DFT results

DFT-LDA predicts that the AlCoIrV (1 1 0) surface [No. 216] (film thickness 8.3 Å) has a mean density of states in a window of roughly ±0.2 eV centred on EF of 0.887 states/eV per atom, a degree of spin polarisation around EF of 8.86 % and a largest on-site spin moment of 0.394 Bohr magnetons.

GGA-PBEsol gives the SnV4C2Se (11-20) surface [No. 187] (film thickness 6.2 Å) a mean density of states in a window of roughly ±0.2 eV centred on EF of 0.939 states/eV per atom.

BEEF-vdW gives the B19 PtV (0 0 1) surface (film thickness 14.2 Å) a mean density of states in a window of roughly ±0.2 eV centred on EF of 1.210 states/eV per atom.

r2SCAN meta-GGA predicts that MoWZrN2 [No. 9] has a mean density of states in a window of roughly ±0.2 eV centred on EF of 0.383 states/eV per atom.

vdW-DF-cx gives the Al3PdCo2Zr3 (10-10) surface [No. 189] (film thickness 6.0 Å) a mean density of states in a window of roughly ±0.2 eV centred on EF of 1.001 states/eV per atom.

MS1 predicts that the (100) surface of CrP2 [C2/m] (17.6 Å film) has a mean density of states in a window of roughly ±0.2 eV centred on EF of 0.281 states/eV per atom.

GGA-PBEsol predicts that LaRhSn2 [Cmcm] has a mean density of states in a window of roughly ±0.2 eV centred on EF of 0.475 states/eV per atom.

r2SCAN+D3(BJ) gives VYGe [No. 129] a mean density of states in a window of roughly ±0.2 eV centred on EF of 0.445 states/eV per atom, a degree of spin polarisation around EF of 36.29 % and a largest on-site spin moment of 0.263 Bohr magnetons.

vdW-DF3-opt1 gives the ZrHfSbAs (11-20) surface [No. 164] (film thickness 9.7 Å) a mean density of states in a window of roughly ±0.2 eV centred on EF of 0.525 states/eV per atom.

r2SCAN meta-GGA gives Al2Co3Nb [No. 123] a mean density of states in a window of roughly ±0.2 eV centred on EF of 0.455 states/eV per atom.

r2SCAN+rVV10 predicts that the CoY3 (0 0 1) surface [No. 62] (film thickness 12.3 Å) has a mean density of states in a window of roughly ±0.2 eV centred on EF of 1.248 states/eV per atom.

GGA-PBEsol predicts that ScZrIrAg [F-43m] has a mean density of states in a window of roughly ±0.2 eV centred on EF of 0.800 states/eV per atom, an average Fermi velocity of 3.467 10⁵ m/s, a GH of 35.59 GPa, a polycrystalline Young's modulus (Hill) of 98.93 GPa, a c11 of 178.6 GPa and a c12 of 135.5 GPa.